Computed values

Calculations on thermal ALD of Al3Sc on Al/Sc-terminated Al3Sc(111) from ScCp2Cl, then Al(C2H5)3 (doses: 10 Pa for 2 s then 100 Pa for 10 s, with 5 s purges) with a mean-field microkinetic model on rev-vdW-DF2 (worse than guessing on published processes) (remark: this model missed its lab check; the model has no sink for the precursor's carbon, so any that stays limits growth; no growth of Al3Sc, with solid C favoured; that may be false, as this functional puts deposition too far uphill) yield a net number of Al atoms deposited per unit area per cycle at 400 °C of 0.00 atoms/nm² and a net number of Sc atoms deposited per unit area per cycle at 400 °C of 0.00 atoms/nm².
With r²SCAN+rVV10 on rescaled rev-vdW-DF2 geometries, we obtain for Sb-doped stepped Mo(321) (one dopant atom on the Mo site 2.3 Å below the surface) (remark: the same calculation in rev-vdW-DF2 missed its lab check on pure metals) a substitutional impurity formation energy (μ_Sb set by gaseous SbH3 minus 3/2 H2, μ_Mo by bulk solid Mo) of -0.40 eV and an energy of segregation from the corresponding site 4.0 Å deep to this site (negative if favorable) of 0.21 eV.
With r²SCAN+rVV10 on r²SCAN geometries, we obtain for one impact of a neutral 30 eV Ar atom on graphite(0001) (incident along the normal, on a line that passes 0.08 Å from C at the top and 1.36 Å from C at the top, slab at 0 K, at the moment of the greatest force on the projectile) (remark: not checked against measurements; one trajectory, not a mean) a system potential energy measured from that of the unperturbed target and the free projectile of 15.28 eV.
With PBEsol, we obtain for Co20Si80 in the amorphous state (structure obtained by quenching the liquid) (remark: not fully relaxed; a learned potential made the glass) a shortest Co–Co nearest-neighbor distance of 2.46 Å, a minimum Co–Si pair distance r_min of 2.17 Å and a shortest Si–Si nearest-neighbor distance of 2.27 Å.
With LAK on r²SCAN geometries, we obtain for an In atom (neighbours O at 2.08, 2.18, 2.23, 2.28 and 2.33 Å; nearest metal Zn at 3.03 Å; 2.13 Å from the defect) with the most spin in its sphere at an O vacancy (charge +1; the missing O was bonded to 2 In and 2 Zn; nearest metals Zn at 1.9 Å, In at 2.1 Å, In at 2.4 Å, Ga at 3.0 Å and Zn at 3.4 Å) in InGaZnO4 (amorphous) (remark: a learned potential made the glass; it may ionize in a larger cell; this form is never the stable one in HSE06) a s-projected atomic spin population (PAW sphere) of 0.063 electrons, a p-electron spin moment of the atom within its PAW sphere of 0.060 electrons and a net spin of d character in the atom's projector augmented-wave sphere of 0.010 electrons.
Calculations on Cr on Ga's site in zinc-blende GaSb [F-43m] with DD-RSH-CAM (remark: a charge may not be stable; this method missed its lab check) yield a lowest thermodynamically stable charge state of -2 e.
Calculations on Al/Ni-terminated Cmmm Ni5Al3(110) with a flat, clean surface (primitive surface cell, with the a axis shorter than b) with r²SCAN + Boltzmann transport (remark: this method missed its lab check on pure metals) yield a diffuse scattering fraction 1 - p (0 for specular scattering) of 0.915, a resistivity increase due to surface scattering times film thickness, per surface, for thick films, averaged over the direction of current flow of 21.87 μΩ cm nm, a resistivity increase due to surface scattering times film thickness, per surface, for thick films carrying current along [001] of 16.07 μΩ cm nm, a resistivity increase due to surface scattering times film thickness, per surface, for thick films carrying current along [1-10] of 27.78 μΩ cm nm, a pre-relaxation diffuseness 1 - p of electron scattering (0 if perfectly specular) of 0.895 and a resistivity increase due to surface scattering times film thickness, per surface, for thick films with specularity set to zero of 23.91 μΩ cm nm.
With HSE06 on r²SCAN geometries, we obtain for a Ga atom (bonded to 5 O at 1.84 to 2.20 Å) in amorphous In-Ga-Zn oxide (In:Ga:Zn = 3:1:1) (defect-free, quenched sample 2) (remark: such values missed their lab check; a learned potential made the glass) a C_Q (e²qQ/h) of ⁷¹Ga of 13.7 MHz.